Simulation summary

Q: What does r2SCAN+rVV10 give for monoclinic potassium hexabromostannate?
A: The ε(0) is 5.9.